Calculated properties

According to HSEsol, BeLa2O4 in #62 has a formation energy of -3.4 eV per atom.
According to r2SCAN+rVV10, CsOF8P in #14 has a formation energy of -2.2 eV per atom.
According to r2SCAN+rVV10, ZrLa2Se5 in #62 has a formation energy of -2.1 eV per atom.
At the DFT-r2SCAN level, SnMnMg in #62 shows a formation energy of -0.1 eV per atom.
According to DFT-r2SCAN, Ni7Fe3Gd2 in #160 has a formation energy of -0.1 eV per atom.
At the DFT-r2SCAN level, rutile ZnF2 shows a formation energy of -2.6 eV per atom. When ZnF2 (P42/mnm) is measured, the formation enthalpy is -764.4 kJ/mol, or -2.641 eV/atom (298 K, fluorine bomb calorimetry).
At the r2SCAN+rVV10 level, SnF3 in #148 shows a formation energy of -2.6 eV per atom.
According to DFT-r2SCAN, Ti4AlN5 in #166 has a formation energy of -1.8 eV per atom.
According to r2SCAN+rVV10, Ga3InMg4Sb4Se4 in #156 has a formation energy of -0.8 eV per atom.
According to r2SCAN+U, V2Ni10MgO16 in #166 has a formation energy of -1.6 eV per atom.
According to r2SCAN+rVV10, Ge3Te2Se6 in #66 has a formation energy of -0.2 eV per atom.
At the r2SCAN+U level, MgNiO2 in Imma shows a formation energy of -2.2 eV per atom.
At the DFT-PBEsol level, ZrN in #194 shows a formation energy of -1.9 eV per atom. In experiments on ZrN (Fm-3m), the formation enthalpy is -365.3 kJ/mol (298.15 K).
According to DFT-r2SCAN, Re2TiO6 in #162 has a formation energy of -2.2 eV per atom.
According to DFT-r2SCAN, Mg2LiNTe in #123 has a formation energy of -0.9 eV per atom.
According to DFT-r2SCAN, Ni8NbTa in #83 has a formation energy of -0.2 eV per atom.